the gas-phase reaction GaH2(vinyl) → GaH2 + vinyl by a collision-limit estimate on PBE0-D3(BJ) (remark: not checked against measurements) -> upper-bound log10 k(p→∞) at 200 °C, with k in s⁻¹ -19.5, upper-bound log10 k(p→∞) at 300 °C, with k in s⁻¹ -12.9, upper-bound log10 k(p→∞) at 400 °C, with k in s⁻¹ -8.3
gas-phase reaction Ti(MeCp)Me3 → Ti(MeCp)Me2 + Me by a collision-limit estimate on ωB97M-V//PBE0-D3(BJ) (remark: not checked against measurements) -> upper-bound log10 k(p→∞) at 200 °C, with k in s⁻¹ -6.1, upper-bound log10 k(p→∞) at 300 °C, with k in s⁻¹ -1.8, upper-bound log10 k(p→∞) at 400 °C, with k in s⁻¹ 1.2